Simulation summary

Within r²SCAN+rVV10, the point defect Ag_Mn in Ni₃MnS₄ in P-43m, No. 215 (substitution level 1/4) (remark: doubtful) is found to have an energy of substitution of 4.04 eV.
The point defect C_Ge in MgGeO₃ ilmenite (substitution level 1/8) was studied in r²SCAN+D3(BJ)-ATM, where its energy of substitution equals 3.69 eV.
The point defect Ga_Zn (site 3 of 3) in Zn₅CdTe₆ in P-4m2, No. 115 (substitution level 1/10) was studied in r2SCAN (remark: doubtful), where its energy of substitution equals 1.26 eV.
The point defect Au_Cu (4-fold site) in Cu₃MgCa₂As₄ in P-4m2, No. 115 (substitution level 1/12) was studied in AM05 (remark: doubtful: it includes the strain energy of another functional's geometry), where its energy of substitution equals -0.26 eV.
Within PBEsol, Te substituting for Br (2-fold site) in KBr3 in R-3m (1 in 24) is found to have an energy of substitution of 1.27 eV.
Within r2SCAN, the point defect B_Si in ZnCu₂SiSe₂Te₂ in C2, No. 5 (substitution level 1/4) is found to have an energy of substitution of 1.12 eV.
The point defect Al_Sn (site 1 of 2) in ordered Sn₀.₂Ge₀.₈ in Cm, No. 8 (substitution level 1/6) was studied in PBEsol, where its energy of substitution equals 0.08 eV.
The point defect Br_O (site 3 of 4) in Zr₃Ba₄O₁₀ in I4/mmm, No. 139 (substitution level 1/20) was studied in MS0 (remark: doubtful: it includes the strain energy of another functional's geometry), where its energy of substitution equals 4.52 eV.
The point defect Si_Sb in InCdSbTe in R3m, No. 160 (substitution level 1/7) was studied in MACE-MPA-0 (machine-learned potential), where its energy of substitution equals 1.05 eV.
The point defect Bi_Se (site 3 of 4) in ordered In₀.₇₅Ga₀.₂₅Se in R3m, No. 160 (substitution level 1/16) was studied in r²SCAN+D3(BJ)-ATM (remark: doubtful: it includes the strain energy of another functional's geometry), where its energy of substitution equals 1.94 eV.
Pt substituting for Ru in MgSc3Ru2 in P4/mmm (1 in 8) was studied in HSE06 (remark: doubtful: it includes the strain energy of another functional's geometry), where its energy of substitution equals -1.51 eV.
The point defect Ir_Sr in CuSr₂O₃ in Immm, No. 71 (substitution level 1/10) was studied in MACE-MPA-0 (machine-learned potential) (remark: doubtful: the cells may differ in a second way, such as a distortion that only some of them made, so their differences needn't come from the stated change), where its energy of substitution equals 7.35 eV.